Calculated properties

Q: What does PBEsol give for tetragonal Ga4AsBi3 (I-42m, No. 121)?
A: The volume is 29.2 Å³/atom.